## AgCuB2S4 (I-4)
HSEsol results
cell volume per atom: 14.8 Å^3/atom